Simulation summary

Ba2Zn6In (space group P-3m1) by r2SCAN => mean atomic volume 23 A^3/atom
La₃Y₃PSb₅ (space group P1) by PBEsol => mean atomic volume 30 A^3/atom